First-principles data

Be5Sb2Te4 (#62); r2SCAN+rVV10; atomic volume 23.4 Å³/atom